First-principles data

With r²SCAN+rVV10, we obtain for Cu2ZnSiS4(010) (Pmn2_1) with a ZrSiSe(001) (P4/nmm) overlayer a shortest film–substrate distance of 3.41 Å and a dipole-induced potential shift at the interface of 0.18 eV.